With RPBE//rev-vdW-DF2, we obtain for the reaction MoO2(acac)2* → MoO2(CH3C(O)CHC(CH2)O)(acac)* + H* on Mo(321) (acac: acetylacetonate) (remark: this method puts whole depositions too far uphill) a Δ$_{r}$E for separately adsorbed species of -0.70 eV.

Calculations on the complex formed by a missing Si atom and a substitutional vanadium impurity at the Si site in 4H-SiC (on the hexagonal site of Si and the quasi-cubic site of Si, net spin 2 μB at charge -1 and 1 μB at charge -2) with DD-r²SCAN (remark: the spin is unsure; a lower electronic state was found; such values missed their lab check) yield a vertical emission energy for radiative capture of an electron by the defect in charge state -1 of 0.59 eV, a vertical photoionization energy for electron emission from charge state -2 of 1.41 eV, a classical (Franck-Condon) emission energy for radiative hole capture at charge -2 of 2.09 eV and a vertical photoionisation energy for hole release from charge state -1 of 2.91 eV.

Calculations on tetragonal P42/nmc HfO$_{2}$ with Y and W substituting 6.25% and 3.12% of the cations, respectively (stress-free, one quasi-random Hf29Y2WO64 cell) with HSE06 on r²SCAN+rVV10 geometries (remark: the same calculation in r2SCAN+rVV10 missed its lab check) yield a total energy difference with respect to the polar Pca2_1 polymorph of 43.7 meV per formula unit.

Calculations on the complex formed by a H interstitial defect and a substitutional Sc impurity at the Hf site ($\mathrm{H_{i}}$–$\mathrm{Sc_{Hf}}$) in monoclinic HfO$_{2}$ (charge +1, spin 1/2, about C1 symmetry, nucleus: O with 3 Hf at 2.05 to 2.13 Å, 2.72 Å from the atom with the most spin) with PBEsol on HSE06 geometries yield a ¹⁷O isotropic hyperfine coupling constant of -3.94 MHz, a uniaxial hyperfine constant b of the oxygen-17 nucleus (A∥ = a + 2b) of -11.3 MHz, an electric quadrupole interaction constant eQV_zz/h of O-17 of 0.92 MHz and a ∫(ρ↑ − ρ↓) dV over the atom's Voronoi cell of 0.072 electrons.

With PBEsol ΔSCF on r²SCAN+rVV10 geometries, we obtain for a surface Cu atom (bonded to H and 9 Cu, and to Al of the adsorbate; 0.1 Å above the adsorbate-free surface's top heavy atom; one of 2 alike) beside intact adsorbed AlH3(NMe3) on clean (111) surface of copper (coverage 1.14 per nm²) (remark: its lab check passed, but had no case like this; at best metastable, as a reacted form is lower) a Cu 2p3/2 BE (vs. E$_{F}$, one-point calibration to experiment) of 933.26 eV and a Cu 2p3/2 binding energy shift relative to the substrate peak of 0.45 eV.

Calculations on Ta(CH$_{3}$)$_{3}$Cl$_{2}$* ⟶ Ta(CH$_{3}$)$_{3}$Cl* + Cl* on a 7.9 nm⁻² Cl-precovered, Si-terminated TaSi$_{2}$(10$\bar{1}$2) surface (1.53 nm² cell) with harmonic transition-state theory on rev-vdW-DF2 (remark: this method missed its lab check on clean surfaces' barriers; the layer has a lower arrangement that the search missed; the surface itself rearranges; counts from the reactant's rearranged layer; the top may be too high, as its layer is in a higher form than the reactant's; may include a further rebuilding of the surface; no saddle was found on the path; may be too fast, as any rise to the separated fragments isn't counted) yield a log10 γ (reaction probability per gas-phase collision with the surface, no blocking by the layer, 300 °C) of -9.6.

Calculations on an Al atom (bonded to 2 C and Cl, and to O of the surface) of intact adsorbed AlMe2Cl on clean monoclinic ZrO$_{2}$($\bar{1}$11) slab (coverage 0.75 per nm²) with r²SCAN on r²SCAN+rVV10 geometries yield a ground-state QTAIM charge of Al of 2.35 e, an atoms-in-molecules (AIM) charge on Al with the core vacancy present and its charge counted of 2.50 e and an adsorbate's uptake of Bader electrons in response to core ionisation (overstates the charge transfer) of 0.22.

With LAK on r²SCAN geometries, we obtain for a Ga atom (bonded to 4 O; to 5 O without the defect; 2.59 Å from the defect) at an O vacancy (charge +2; the missing O was bonded to 3 Ga; nearest metals Ga at 2.1 Å, Ga at 2.1 Å, Ga at 2.6 Å, Ga at 2.8 Å and Zn at 2.9 Å) in non-crystalline Ga-Zn oxide of metal composition Ga:Zn = 2:1 (remark: such values missed their lab check; a learned potential made the glass) a gallium-71 quadrupolar coupling C_Q of 14.2 MHz.